Formula, Case, Method, Remark, Result
reaction of ReCl₅ with SiH₄ to form Re(SiH₃)Cl₄ and HCl in the gas phase, -, r2SCAN-D4//ωB97X-D3(BJ), not checked against measurements; strong spin-orbit coupling is left out, "enthalpy of activation at 298 K (triplet pathway, from separated reactants) 85.4 kJ mol⁻¹"
protonolysis reaction GeCl₃OCH₃(g) + CH₃OH(g) → GeCl₂(OCH₃)₂(g) + HCl(g), -, PW6B95-D3(BJ)//ωB97X-D3(BJ), the same calculation in ωB97M-V missed its lab check on activation energies, ΔH‡(298 K) relative to separated reactants on the singlet surface 59.7 kJ mol⁻¹
protonolysis reaction WOF₄(g) + H₂O₂(g) → WO(OOH)F₃(g) + HF(g), -, r2SCAN-D4//ωB97X-D3(BJ), the same calculation in ωB97M-V missed its lab check on activation energies, ΔH‡(298 K) relative to separated reactants on the singlet surface 15.8 kJ mol⁻¹
protonolysis reaction SiH₂FN(CH₃)₂(g) + HF(g) → SiHF₂N(CH₃)₂(g) + H₂(g), -, CCSD(T)//ωB97X-D3(BJ), the same calculation in ωB97M-V missed its lab check on activation energies, ΔH‡(298 K) relative to separated reactants on the singlet surface 110.1 kJ mol⁻¹
ligand redistribution BBr₂CH₂CH₃(g) + Zn(C₂H₅)₂(g) → BBr(CH₂CH₃)₂(g) + Zn(C₂H₅)Br(g), -, PW6B95-D3(BJ)//ωB97X-D3(BJ), not checked against measurements, ΔH‡(298 K) relative to separated reactants on the singlet surface -5.4 kJ mol⁻¹
gas-phase protolysis Pt(CH3)(cod)I + HI → Pt(cod)I2 + CH4, "cod: 1,5-cyclooctadiene", ωB97M-V//ωB97X-D3(BJ), this method missed its lab check on activation energies, ΔH‡(298 K) relative to separated reactants on the singlet surface 59.1 kJ mol⁻¹
gas-phase protolysis Ti(N(CH3)2)2Cl2 + HI → Ti(N(CH3)2)Cl2I + HN(CH3)2, -, ωB97M-V//ωB97X-D3(BJ), this method missed its lab check on activation energies, ΔH‡(298 K) relative to separated reactants on the singlet surface -10.5 kJ mol⁻¹
gas-phase silylation Ni(CH2CHCH2)Cp + Si2Cl6 → Ni(SiCl3)Cp + SiCl3CH2CHCH2, -, PW6B95-D3(BJ)//ωB97X-D3(BJ), not checked against measurements; a far lower saddle may exist, "enthalpy of activation at 298 K (triplet pathway, from separated reactants) 83.3 kJ mol⁻¹"
the gas-phase protolysis Ti(CH3CH(CH3)O)4 + HCOOH → Ti(CH3CH(CH3)O)3(HCOO) + CH3CH(CH3)OH, -, PBE0-D3(BJ)//ωB97X-D3(BJ), the same calculation in ωB97M-V missed its lab check on activation energies; the saddle lies below the separated products, ΔH‡(298 K) relative to separated reactants on the singlet surface -68.7 kJ mol⁻¹
protonolysis reaction SiH(CH₃)(OH)₂(g) + H₂O(g) → SiH(OH)₃(g) + CH₄(g), -, PW6B95-D3(BJ)//ωB97X-D3(BJ), the same calculation in ωB97M-V missed its lab check on activation energies, ΔH‡(298 K) relative to separated reactants on the singlet surface 149.6 kJ mol⁻¹
protonolysis reaction SiH₃N(CH₃)₂(g) + (CH₃)₂NNH₂(g) → SiH₃NHN(CH₃)₂(g) + HN(CH₃)₂(g), -, ωB97M-V//ωB97X-D3(BJ), this method missed its lab check on activation energies, ΔH‡(298 K) relative to separated reactants on the singlet surface 91.7 kJ mol⁻¹
gas-phase abstraction pathway from IrH(PF₃)₄ + CH₃ to Ir(PF₃)₄ + CH₄, -, PW6B95-D3(BJ)//ωB97X-D3(BJ), the same calculation in ωB97M-V missed its lab check on activation energies; strong spin-orbit coupling is left out, "Δ‡H at 298 K (doublet PES, referenced to separated reactants) -6.4 kJ mol⁻¹"
gas-phase silylation Mo(CH2CHCH2)Cp(CO)2 + Si2Cl6 → Mo(SiCl3)Cp(CO)2 + SiCl3CH2CHCH2, -, PBE0-D3(BJ)//ωB97X-D3(BJ), not checked against measurements, ΔH‡(298 K) relative to separated reactants on the singlet surface 170.5 kJ mol⁻¹
protonolysis reaction Al(C₂H₅)₂(CH₃O)(g) + CH₃OH(g) → Al(C₂H₅)(CH₃O)₂(g) + C₂H₆(g), -, PBE0-D3(BJ)//ωB97X-D3(BJ), the same calculation in ωB97M-V missed its lab check on activation energies, ΔH‡(298 K) relative to separated reactants on the singlet surface -26.1 kJ mol⁻¹
gas-phase abstraction pathway from SiH(CH₃)₃ + CF₃ to Si(CH₃)₃ + CHF₃, -, CCSD(T)//ωB97X-D3(BJ), the same calculation in ωB97M-V missed its lab check on activation energies, "Δ‡H at 298 K (doublet PES, referenced to separated reactants) 20.4 kJ mol⁻¹"
protonolysis reaction W(CH₃)₆(g) + HI(g) → W(CH₃)₅I(g) + CH₄(g), -, PW6B95-D3(BJ)//ωB97X-D3(BJ), the same calculation in ωB97M-V missed its lab check on activation energies, ΔH‡(298 K) relative to separated reactants on the singlet surface 27.4 kJ mol⁻¹
gas-phase protolysis Ru(C2H5)Cp(CO)2 + HBr → Ru(C₂H₅)Br(CO)₂ + CpH, -, PW6B95-D3(BJ)//ωB97X-D3(BJ), the same calculation in ωB97M-V missed its lab check on activation energies, ΔH‡(298 K) relative to separated reactants on the singlet surface 112.7 kJ mol⁻¹
protonolysis reaction Al(C₂H₅)₂F(g) + HF(g) → Al(C₂H₅)F₂(g) + C₂H₆(g), -, CCSD(T)//ωB97X-D3(BJ), the same calculation in ωB97M-V missed its lab check on activation energies, ΔH‡(298 K) relative to separated reactants on the singlet surface -21.5 kJ mol⁻¹
the gas-phase protolysis Ta(CH3)3Cl2 + CH3OH → Ta(CH3O)(CH3)3Cl + HCl, -, ωB97M-V//ωB97X-D3(BJ), this method missed its lab check on activation energies, ΔH‡(298 K) relative to separated reactants on the singlet surface 17.0 kJ mol⁻¹
gas-phase protolysis NiCp2 + CH3C(O)OH → Ni(CH3C(O)O)Cp + CpH, -, PW6B95-D3(BJ)//ωB97X-D3(BJ), the same calculation in ωB97M-V missed its lab check on activation energies, "enthalpy of activation at 298 K (triplet pathway, from separated reactants) 76.8 kJ mol⁻¹"
protonolysis reaction SnHCl₃(g) + H₂(g) → SnH₂Cl₂(g) + HCl(g), -, PBE0-D3(BJ)//ωB97X-D3(BJ), the same calculation in ωB97M-V missed its lab check on activation energies, ΔH‡(298 K) relative to separated reactants on the singlet surface 169.3 kJ mol⁻¹
protonolysis reaction Si(CH₃)₄(g) + CH₃CH₂OH(g) → Si(CH₃)₃(OCH₂CH₃)(g) + CH₄(g), -, ωB97M-V//ωB97X-D3(BJ), this method missed its lab check on activation energies, ΔH‡(298 K) relative to separated reactants on the singlet surface 184.5 kJ mol⁻¹
protonolysis reaction BH₂Br(g) + H₂(g) → BH₃(g) + HBr(g), -, CCSD(T)//ωB97X-D3(BJ), "the same calculation in ωB97M-V missed its lab check on activation energies; its basis overbinds saddles with such heavy atoms, so the barrier is probably too low", ΔH‡(298 K) relative to separated reactants on the singlet surface 98.2 kJ mol⁻¹
the gas-phase addition WOCl4 + HBr → W(OH)BrCl4, -, CCSD(T)//ωB97X-D3(BJ), "not checked against measurements; its basis overbinds saddles with such heavy atoms, so the barrier is probably too low", ΔH‡(298 K) relative to separated reactants on the singlet surface 90.0 kJ mol⁻¹